the gas-phase dissociative electron attachment e⁻ + BCl(OtBu) → BCl⁻ + OtBu | r2SCAN-D4//ωB97X-D3(BJ) (remark: not checked against measurements) | 0 K thermochemical threshold energy 4.24 eV
gas-phase dissociative ionization e⁻ + IrMe → Ir + CH3⁺ + 2 e⁻ | B2GP-PLYP-D3(BJ)//ωB97X-D3(BJ) (remark: not checked against measurements) | 0 K thermochemical threshold energy 12.63 eV